First-principles data

compound & case & method & result \\
\hline
gaseous BCl2(NH2) & name: aminodichloroborane & ωB97M-V//ωB97X-D3(BJ) & energy of the relaxed cation relative to the cation at the neutral geometry -0.33 eV \\
gaseous IrO2(OH) & name: hydroxodioxoiridium & ωB97M-V//ωB97X-D3(BJ) & energy of the relaxed cation relative to the cation at the neutral geometry -0.41 eV; energy of the optimised anion relative to the vertically formed anion -0.37 eV \\
gaseous SnH(vinyl) & name: hydrido(vinyl)tin & ωB97M-V//ωB97X-D3(BJ) & energy change of the cation on relaxation from the neutral geometry (with rearrangement) -1.98 eV; energy of the optimised anion relative to the vertically formed anion -0.05 eV \\
gaseous Ru(CO)3(tBu-dad) & name: tricarbonyl(1,4-di-tert-butyl-1,4-diazabutadiene)ruthenium & ωB97M-V//ωB97X-D3(BJ) & energy of the relaxed cation relative to the cation at the neutral geometry -0.36 eV; energy of the optimised anion relative to the vertically formed anion -0.42 eV \\
gaseous AlCl(SMe) & name: chloro(methanethiolato)aluminium & ωB97M-V//ωB97X-D3(BJ) & energy of the relaxed cation relative to the cation at the neutral geometry -0.92 eV; energy of the optimised anion relative to the vertically formed anion -0.54 eV \\
gaseous Ag(PF3) & name: (trifluorophosphine)silver & ωB97M-V//ωB97X-D3(BJ) & energy of the relaxed cation relative to the cation at the neutral geometry -0.54 eV; energy of the optimised anion relative to the vertically formed anion -0.30 eV \\
gaseous RuBr2(CO)3 & name: dibromotricarbonylruthenium & ωB97M-V//ωB97X-D3(BJ) & energy of the relaxed cation relative to the cation at the neutral geometry -0.58 eV; energy of the optimised anion relative to the vertically formed anion -0.41 eV \\
gaseous RhCp(C2H4) & name: (cyclopentadienyl)(ethylene)rhodium & ωB97M-V//ωB97X-D3(BJ) & energy of the relaxed cation relative to the cation at the neutral geometry -0.39 eV; energy of the optimised anion relative to the vertically formed anion -0.38 eV \\
gaseous AlMe(OH2) & name: aqua(methyl)aluminium & ωB97M-V//ωB97X-D3(BJ) & energy of the relaxed cation relative to the cation at the neutral geometry -0.33 eV \\
gaseous GeMe3(NC4H8) & name: trimethyl(pyrrolidino)germane & ωB97M-V//ωB97X-D3(BJ) & energy of the relaxed cation relative to the cation at the neutral geometry -0.79 eV \\
gaseous Ni(CO)3(thf) & name: tricarbonyl(tetrahydrofuran)nickel & ωB97M-V//ωB97X-D3(BJ) & energy of the relaxed cation relative to the cation at the neutral geometry -0.79 eV \\
gaseous HOCO & name: hydroxyformyl radical & ωB97M-V//ωB97X-D3(BJ) & energy of the relaxed cation relative to the cation at the neutral geometry -2.17 eV; energy of the optimised anion relative to the vertically formed anion -0.57 eV \\
gaseous BCl2(NHMe) & name: dichloro(methylamino)borane & ωB97M-V//ωB97X-D3(BJ) & energy of the relaxed cation relative to the cation at the neutral geometry -0.38 eV \\
gaseous GeCl2Br2 & name: dibromodichlorogermane & ωB97M-V//ωB97X-D3(BJ) & energy of the relaxed cation relative to the cation at the neutral geometry -0.67 eV; energy of the optimised anion relative to the vertically formed anion -1.16 eV \\
gaseous RhCp(C2Me2)(CO) & name: (2-butyne)(carbonyl)(cyclopentadienyl)rhodium & ωB97M-V//ωB97X-D3(BJ) & energy of the relaxed cation relative to the cation at the neutral geometry -0.59 eV \\
gaseous GeMe(OMe)2 & name: dimethoxo(methyl)germanium & ωB97M-V//ωB97X-D3(BJ) & energy of the relaxed cation relative to the cation at the neutral geometry -1.32 eV; energy of the optimised anion relative to the vertically formed anion -0.78 eV \\